DD-r²SCAN run on sapphire (Al2O3), Mg(Al)–V(O) pair, net spin 0 μB at charge +1 and 1 μB at charge 0 (remark: such values missed their lab check) finished: luminescence band width at 0 K for capture of an electron by the defect with charge +1 = 0.78 eV, PL FWHM (0 K, hole capture, initial charge 0) = 0.79 eV
r2SCAN meta-GGA run on 4H-SiC (P6_3mc), Cl(C)–C(i) pair, on the hexagonal site of C, net spin 1 μB at charge 0 and 0 μB at charge -1 (remark: it has rearranged away from the named sites; such values missed their lab check) finished: PL FWHM (0 K, hole capture, initial charge -1) = 0.45 eV
DD-r²SCAN run on wurtzite AlN (P63mc), Ga on Al's site next to a vacancy of N, net spin 0 μB at charge -1 and 1 μB at charge -2, in a metastable form at charge -1 (remark: a lower electronic state was found; such values missed their lab check) finished: PL FWHM (0 K, hole capture, initial charge -2) = 0.47 eV
r2SCAN meta-GGA run on h-BN, Mg(B) center, net spin 1 μB at charge 0 and 0 μB at charge -1 (remark: it has rearranged away from the named sites; such values missed their lab check) finished: luminescence band width at 0 K for capture of an electron by the defect with charge 0 = 0.44 eV, PL FWHM (0 K, hole capture, initial charge -1) = 0.39 eV
HSE06 hybrid DFT run on beta-Si3N4, C(Si)–Ti(Si) pair, net spin 1 μB at charge -1 and 0 μB at charge -2, in a metastable form at charge -1 (remark: the spin is unsure; a lower electronic state was found; such values missed their lab check) finished: luminescence band width at 0 K for capture of an electron by the defect with charge -1 = 0.60 eV, PL FWHM (0 K, hole capture, initial charge -2) = 0.70 eV
r2SCAN meta-GGA run on hexagonal La2O3, Ge(La) center, net spin 1 μB at charge -2 and 0 μB at charge -3 (remark: one charge is never the lowest (negative U); it has rearranged away from the named sites; the host also self-traps holes; such values missed their lab check) finished: PL FWHM (0 K, hole capture, initial charge -3) = 0.40 eV
HISS run on alpha-quartz SiO2 (P3_221), F(O)–Sn(Si) pair, net spin 1 μB at charge 0 and 0 μB at charge -1, in a metastable form at charge -1 (remark: it has rearranged away from the named sites; such values missed their lab check) finished: luminescence band width at 0 K for capture of an electron by the defect with charge 0 = 0.57 eV, PL FWHM (0 K, hole capture, initial charge -1) = 0.56 eV
HISS run on MgO, Co(Mg) center, net spin 3 μB at charge 0 and 2 μB at charge -1 (remark: such values missed their lab check) finished: PL FWHM (0 K, hole capture, initial charge -1) = 0.75 eV